DFT-r2SCAN predicts that the (110) surface of RbSnCl2I (space group P-1) (18.4 Å film) has an EA of 3.25 eV.